Simulation summary

We ran r²SCAN on KCu2VSe4 [Ama2] and found that its highest polar longitudinal optical phonon frequency is 382 1/cm.
We ran r²SCAN on Dy2(SO3)2(SO4)·2H2O [C2/c] and found that its highest polar longitudinal optical phonon frequency is 3671 1/cm.
We ran r²SCAN on I2O5 [P21/c] and found that its highest polar longitudinal optical phonon frequency is 852 1/cm.
When Sr2Ti7O16 [R-3] is calculated with r²SCAN, the highest polar longitudinal optical phonon frequency is 762 1/cm.
We ran r²SCAN on Li7NbO6 [R3] and found that its highest polar longitudinal optical phonon frequency is 798 1/cm.
When Al4SnO7 [Pmn21] is calculated with r²SCAN, the highest polar longitudinal optical phonon frequency is 1013 1/cm.
When Ba2NbF8 [Cm] is calculated with r2SCAN and HSE06, the highest polar longitudinal optical phonon frequency is 609 1/cm.
We ran r²SCAN on Sm2ReO5 [P4/n] and found that its highest polar longitudinal optical phonon frequency is 776 1/cm.
We ran r2SCAN+U and HSE06 on Y2NiCoO6 [P21/c] and found that its highest polar longitudinal optical phonon frequency is 672 1/cm.
When cubic CsCdBr3 is calculated with r2SCAN and r2SCAN+rVV10, the highest polar longitudinal optical phonon frequency is 192 1/cm.
When Nb2O2F3 [C2/c] is calculated with r2SCAN and HSE06, the highest polar longitudinal optical phonon frequency is 788 1/cm.
When MnNbF6 [P-1] is calculated with r2SCAN+U and HSE06, the highest polar longitudinal optical phonon frequency is 664 1/cm.
When TlGaSe2 [I4/mcm] is calculated with r2SCAN and r2SCAN+rVV10, the highest polar longitudinal optical phonon frequency is 259 1/cm.
We ran r²SCAN on PdAs2O6 [Pmna] and found that its highest polar longitudinal optical phonon frequency is 923 1/cm.
When AgSCN [C2/c] is calculated with r²SCAN, the highest polar longitudinal optical phonon frequency is 2196 1/cm.
We ran r2SCAN and HSE06 on Sr6CuRu2O12 [C2/m] and found that its highest polar longitudinal optical phonon frequency is 778 1/cm.
We ran r²SCAN on CaInF3 [R3m] and found that its highest polar longitudinal optical phonon frequency is 437 1/cm.
We ran r2SCAN and HSE06 on Gd11Y5O24 [C2] and found that its highest polar longitudinal optical phonon frequency is 603 1/cm.
When T2-MgAl2C2 is calculated with r²SCAN, the highest polar longitudinal optical phonon frequency is 839 1/cm.
When CaLaFeWO6 [P1] is calculated with r2SCAN+U and HSE06, the highest polar longitudinal optical phonon frequency is 765 1/cm.
We ran r²SCAN on Ag2Zn2TeO6 [C2/m] and found that its highest polar longitudinal optical phonon frequency is 691 1/cm.
We ran r²SCAN on Sc2In4O9 [P-3c1] and found that its highest polar longitudinal optical phonon frequency is 650 1/cm.
When ilmenite-type ZnSnO3 is calculated with r²SCAN, the highest polar longitudinal optical phonon frequency is 649 1/cm.
When CuZn2TeO6 [P21/c] is calculated with r2SCAN and HSE06, the highest polar longitudinal optical phonon frequency is 802 1/cm.
We ran r²SCAN on BaSr3O4 [Cmmm] and found that its highest polar longitudinal optical phonon frequency is 456 1/cm.
When CsAuS [Cmcm] is calculated with r2SCAN and r2SCAN+rVV10, the highest polar longitudinal optical phonon frequency is 340 1/cm.
We ran r²SCAN on Ba4SrO5 [I4/m] and found that its highest polar longitudinal optical phonon frequency is 421 1/cm.
We ran r²SCAN on BeCdSn2P4 [I-4] and found that its highest polar longitudinal optical phonon frequency is 528 1/cm.
When CdIn2Se4 [P-42m] is calculated with r2SCAN and r2SCAN+rVV10, the highest polar longitudinal optical phonon frequency is 237 1/cm.
When K2TiSi3O9 [R3] is calculated with r²SCAN, the highest polar longitudinal optical phonon frequency is 1119 1/cm.
We ran r²SCAN on LiVO2(TeO3) [P212121] and found that its highest polar longitudinal optical phonon frequency is 962 1/cm.
When SO3 [P21/c] is calculated with r2SCAN and r2SCAN+rVV10, the highest polar longitudinal optical phonon frequency is 1532 1/cm.